First-principles data

formula & case & theory & remark & result \\
\hline
the reactant complex of the gas-phase insertion Si(CH3)3(N(CH3)2) + SiCl2 → CH3N(CH3)Si(CH3)2SiCl2CH3 & singlet & ωB97X-D3(BJ) & - & entropy difference ΔS vs. free reactants (298 K, 1 bar) -202.7 J/(mol K); r_N–Si (extra reactant–reactant bond) 2.05 Å; Mayer bond order of the additional N–Si bond between the two reactants 0.58; Hirshfeld group charge Q of the atoms originating from the first reactant 0.31 e \\
pre-reaction complex of the gas-phase oxidative addition RhCl(CO)$_{2}$ + CH$_{3}$CH$_{2}$I → Rh(C$_{2}$H$_{5}$)ClI(CO)$_{2}$ & spin singlet & ωB97X-D3(BJ) & - & entropy difference ΔS vs. free reactants (298 K, 1 bar) -168.0 J/(mol K); Hirshfeld group charge Q of the atoms originating from the first reactant -0.24 e \\
product complex of the gas-phase silylation Nb((CH3)3CN)(N(CH3)2)3 + Si2H6 → Nb((CH3)3CN)(N(CH3)2)2(SiH3) + SiH3N(CH3)2 & spin singlet & ωB97X-D3(BJ) & - & entropy difference ΔS vs. free reactants (298 K, 1 bar) -188.5 J/(mol K); Hirshfeld group charge Q of the atoms originating from the first reactant 0.14 e \\
intermediate of the gas-phase ligand exchange Cu(P(CH3)3)Cp + AlH3 → CuH(P(CH3)3) + AlH2Cp & total spin 0, having both the existing and the new bonds & ωB97X-D3(BJ) & - & entropy difference ΔS vs. free reactants (298 K, 1 bar) -145.8 J/(mol K); r_Cu–Al (extra reactant–reactant bond) 2.61 Å; Mayer bond order of the additional Cu–Al bond between the two reactants 0.23; Hirshfeld group charge Q of the atoms originating from the first reactant 0.30 e \\
product complex for the gas-phase protonolysis reaction ZrF$_{4}$ + HI → ZrF$_{3}$I + HF & spin singlet & ωB97X-D3(BJ) & - & entropy difference ΔS vs. free reactants (298 K, 1 bar) -114.7 J/(mol K); Hirshfeld group charge Q of the atoms originating from the first reactant -0.06 e \\
pre-reaction complex of the gas-phase protolysis MoO$_{2}$I$_{2}$ + HCOOH → MoO$_{2}$(HCOO)I + HI & spin singlet & ωB97X-D3(BJ) & - & entropy difference ΔS vs. free reactants (298 K, 1 bar) -167.2 J/(mol K); Hirshfeld group charge Q of the atoms originating from the first reactant -0.09 e \\
product complex of the gas-phase protolysis IrCp(CO)2 + HI → IrI(CO)2 + CpH & spin singlet & ωB97X-D3(BJ) & - & entropy difference ΔS vs. free reactants (298 K, 1 bar) -162.3 J/(mol K); Hirshfeld group charge Q of the atoms originating from the first reactant 0.24 e \\
intermediate of the gas-phase oxidative addition Rh(acac)(CO) + SiH2Cl2 → Rh(SiH2Cl)(acac)Cl(CO) & singlet, with both the old and the new bonds; acac: acetylacetonate & ωB97X-D3(BJ) & - & entropy difference ΔS vs. free reactants (298 K, 1 bar) -171.6 J/(mol K); Hirshfeld group charge Q of the atoms originating from the first reactant 0.03 e \\
product complex of the gas-phase protolysis Ti(N(CH3)2)4 + CH3OH → Ti(N(CH3)2)3(CH3O) + HN(CH3)2 & spin singlet & ωB97X-D3(BJ) & - & entropy difference ΔS vs. free reactants (298 K, 1 bar) -174.4 J/(mol K); Hirshfeld group charge Q of the atoms originating from the first reactant 0.10 e \\
reactant complex of the gas-phase abstraction Mo(PhEt)2 + H → Mo(cyclo[C(CH2CH2)CHCHCHCHCH])(PhEt) + H2 & doublet; PhEt: ethylbenzene & ωB97X-D3(BJ) & - & entropy difference ΔS vs. free reactants (298 K, 1 bar) -55.4 J/(mol K); Hirshfeld group charge Q of the atoms originating from the first reactant -0.02 e; total spin population on the atoms of the first reactant 0.04 \\
pre-reaction complex of the gas-phase protolysis ScCl$_{3}$ + HI → ScCl$_{2}$I + HCl & spin singlet & ωB97X-D3(BJ) & - & entropy difference ΔS vs. free reactants (298 K, 1 bar) -117.4 J/(mol K); Hirshfeld group charge Q of the atoms originating from the first reactant -0.33 e \\
reactant complex of the gas-phase ligand exchange Ir(acac)(CO)2 + AlI3 → IrI(CO)2 + Al(acac)I2 & singlet; acac: acetylacetonate & ωB97X-D3(BJ) & - & entropy difference ΔS vs. free reactants (298 K, 1 bar) -177.5 J/(mol K); Hirshfeld group charge Q of the atoms originating from the first reactant 0.28 e \\
product complex of the gas-phase abstraction NbH3Cp2 + OH → NbH2Cp2 + H2O & spin doublet & ωB97X-D3(BJ) & - & entropy difference ΔS vs. free reactants (298 K, 1 bar) -105.0 J/(mol K); Hirshfeld group charge Q of the atoms originating from the first reactant 0.17 e; total spin population on the atoms of the first reactant 0.99 \\
entrance-channel complex of the gas-phase TaI$_{5}$ + BH$_{3}$ → TaHI$_{4}$ + BH$_{2}$I exchange reaction & spin singlet & ωB97X-D3(BJ) & - & entropy difference ΔS vs. free reactants (298 K, 1 bar) -116.6 J/(mol K); Hirshfeld group charge Q of the atoms originating from the first reactant 0.32 e \\
the product complex of the gas-phase ligand exchange TiF4 + Zn(C2H5)2 → Ti(C2H5)F3 + Zn(C2H5)F & singlet & ωB97X-D3(BJ) & - & entropy difference ΔS vs. free reactants (298 K, 1 bar) -150.3 J/(mol K); r_F–Zn (extra reactant–reactant bond) 2.01 Å; Mayer bond order of the additional F–Zn bond between the two reactants 0.30; Hirshfeld group charge Q of the atoms originating from the first reactant -0.38 e \\
the product complex of the gas-phase ligand exchange RuF5 + AlCl3 → RuClF4 + AlCl2F & quartet & ωB97X-D3(BJ) & spin-contaminated & entropy difference ΔS vs. free reactants (298 K, 1 bar) -166.9 J/(mol K); r_Ru–Cl (extra reactant–reactant bond) 2.42 Å; Mayer bond order of the additional Ru–Cl bond between the two reactants 0.65; r_F–Al (extra reactant–reactant bond) 1.78 Å; Mayer bond order of the additional F–Al bond between the two reactants 0.64; Hirshfeld group charge Q of the atoms originating from the first reactant -0.24 e \\
product complex of the gas-phase ligand exchange Cu(iPr-amd) + AlCl3 → CuCl + Al(iPr-amd)Cl2 & singlet; iPr-amd: N,N'-diisopropylacetamidinate & ωB97X-D3(BJ) & - & entropy difference ΔS vs. free reactants (298 K, 1 bar) -185.7 J/(mol K); r_Cu–Cl (extra reactant–reactant bond) 2.21 Å; Mayer bond order of the additional Cu–Cl bond between the two reactants 0.57; r_C–Al (extra reactant–reactant bond) 2.29 Å; Mayer bond order of the additional C–Al bond between the two reactants 0.15; Hirshfeld group charge Q of the atoms originating from the first reactant 0.36 e \\
entrance-channel complex of the gas-phase MoO$_{2}$I$_{2}$ + BH$_{3}$ → MoH(O)$_{2}$I + BH$_{2}$I exchange reaction & spin singlet & ωB97X-D3(BJ) & - & entropy difference ΔS vs. free reactants (298 K, 1 bar) -146.9 J/(mol K); r_Mo–B (extra reactant–reactant bond) 2.39 Å; Mayer bond order of the additional Mo–B bond between the two reactants 0.27; r_O–B (extra reactant–reactant bond) 1.46 Å; Mayer bond order of the additional O–B bond between the two reactants 0.87; Hirshfeld group charge Q of the atoms originating from the first reactant 0.10 e \\
complex formed between WOCl$_{4}$ and SiCl$_{3}$ prior to the gas-phase abstraction yielding WOCl$_{3}$ and SiCl$_{4}$ & spin doublet & ωB97X-D3(BJ) & - & entropy difference ΔS vs. free reactants (298 K, 1 bar) -156.4 J/(mol K); r_W–Si (extra reactant–reactant bond) 3.25 Å; Mayer bond order of the additional W–Si bond between the two reactants 0.24; Hirshfeld group charge Q of the atoms originating from the first reactant -0.04 e; total spin population on the atoms of the first reactant 0.25 \\
Co(C$_{2}$H$_{5}$)(CO)$_{3}$···Zn(CH$_{2}$CHCH$_{2}$)(C$_{2}$H$_{5}$) product complex formed by gas-phase ligand exchange between Co(CH$_{2}$CHCH$_{2}$)(CO)$_{3}$ and Zn(C$_{2}$H$_{5}$)$_{2}$ & spin singlet & ωB97X-D3(BJ) (ωB97X-V for some structures) & - & entropy difference ΔS vs. free reactants (298 K, 1 bar) -189.4 J/(mol K) \\
entrance-channel complex of the gas-phase Zn(C$_{2}$H$_{5}$)$_{2}$ + Cl → Zn(C$_{2}$H$_{4}$)(C$_{2}$H$_{5}$) + HCl abstraction & spin doublet & ωB97X-D3(BJ) & - & entropy difference ΔS vs. free reactants (298 K, 1 bar) -101.4 J/(mol K); r_Zn–Cl (extra reactant–reactant bond) 2.14 Å; Mayer bond order of the additional Zn–Cl bond between the two reactants 0.98; Hirshfeld group charge Q of the atoms originating from the first reactant 0.35 e; total spin population on the atoms of the first reactant 0.97 \\
entrance-channel complex of the gas-phase MoO$_{2}$I$_{2}$ + Al(CH$_{3}$)$_{2}$Cl → MoO$_{2}$ClI + Al(CH$_{3}$)$_{2}$I exchange reaction & spin singlet & ωB97X-D3(BJ) & - & entropy difference ΔS vs. free reactants (298 K, 1 bar) -188.8 J/(mol K); r_O–Al (extra reactant–reactant bond) 1.91 Å; Mayer bond order of the additional O–Al bond between the two reactants 0.53; Hirshfeld group charge Q of the atoms originating from the first reactant 0.12 e \\
product complex of the gas-phase silylation Al(CH3CH(CH3)O)(CH3)2 + Si2H6 → Al(CH3CH(CH3)O)(SiH3)(CH3) + SiH3CH3 & spin singlet & ωB97X-D3(BJ) & - & entropy difference ΔS vs. free reactants (298 K, 1 bar) -170.4 J/(mol K); r_Al–Si (extra reactant–reactant bond) 3.10 Å; Mayer bond order of the additional Al–Si bond between the two reactants 0.13; r_Al–H (extra reactant–reactant bond) 2.01 Å; Mayer bond order of the additional Al–H bond between the two reactants 0.19; Hirshfeld group charge Q of the atoms originating from the first reactant 0.00 e \\
Zr(C$_{2}$H$_{5}$)F$_{3}$···Al(C$_{2}$H$_{5}$)$_{2}$F product complex formed by gas-phase ligand exchange between ZrF$_{4}$ and Al(C$_{2}$H$_{5}$)$_{3}$ & spin singlet & ωB97X-D3(BJ) & - & entropy difference ΔS vs. free reactants (298 K, 1 bar) -167.8 J/(mol K); r_F–Al (extra reactant–reactant bond) 1.82 Å; Mayer bond order of the additional F–Al bond between the two reactants 0.58; Hirshfeld group charge Q of the atoms originating from the first reactant -0.14 e \\